DFT results

hexagonal BaSr4InAl5 [No. 187], Sn substituting for Al (3-fold site), 1 out of 20; PBEsol; density of states N(E) averaged over approximately E_F ± 0.4 eV 0.587 states/eV per atom
tetragonal MgYSc2O [No. 123], neutral Sc interstitial, 30-atom host supercell; HISS; density of states N(E) averaged over approximately E_F ± 0.4 eV 0.552 states/eV per atom
cubic NbVF6 [No. 225], Zr substituting for Nb, 1 out of 4; PBEsol (remark: not the ground state); density of states N(E) averaged over approximately E_F ± 0.4 eV 0.589 states/eV per atom; spin polarization ratio near the Fermi energy -25.33 %; cell spin magnetic moment 8.997 Bohr magnetons; max. atomic spin moment m_s 2.117 Bohr magnetons
orthorhombic WTi2IrO8 [No. 35]; PBEsol; density of states N(E) averaged over approximately E_F ± 0.4 eV 0.196 states/eV per atom